Q: What does DFT-r2SCAN give for Mg2Zn2Al in P4/mbm?
A: The small-sphere absorption in water over the 400–700 nm range is 9.8 μm²/μm³ and the small-sphere absorption in water over the 700–1350 nm range is 1.4 μm²/μm³.

Q: What does DFT-r2SCAN give for Li₆Au₅Cd in Immm, no. 71?
A: The small-sphere absorption in water over the 400–700 nm range is 13 μm²/μm³ and the small-sphere absorption in water over the 700–1350 nm range is 3.2 μm²/μm³.

Task: estimate the DFT-r2SCAN result for MnPt₅Bi in P4/mmm, no. 123.
Answer: small-sphere absorption in water over the 400–700 nm range 12 μm²/μm³ and small-sphere absorption in water over the 700–1350 nm range 3.2 μm²/μm³

Q: What does DFT-r2SCAN give for Zr₅AgSn₃ in P6₃/mcm, no. 193?
A: The small-sphere absorption in water over the 400–700 nm range is 16 μm²/μm³ and the small-sphere absorption in water over the 700–1350 nm range is 5.5 μm²/μm³.

Q: What does DFT-r2SCAN give for HfIrPt in Cmcm?
A: The small-sphere absorption in water over the 400–700 nm range is 10 μm²/μm³ and the small-sphere absorption in water over the 700–1350 nm range is 4.3 μm²/μm³.

Q: What does DFT-r2SCAN give for Ca2Mg3Cu in P63/mmc?
A: The small-sphere absorption in water over the 400–700 nm range is 33 μm²/μm³ and the small-sphere absorption in water over the 700–1350 nm range is 3.1 μm²/μm³.

Q: What does DFT-r2SCAN give for Mg2RhGe in R3m?
A: The small-sphere absorption in water over the 400–700 nm range is 24 μm²/μm³ and the small-sphere absorption in water over the 700–1350 nm range is 4.4 μm²/μm³.

Q: What does DFT-r2SCAN give for Pd₂Au in Immm, no. 71?
A: The small-sphere absorption in water over the 400–700 nm range is 19 μm²/μm³ and the small-sphere absorption in water over the 700–1350 nm range is 4.1 μm²/μm³.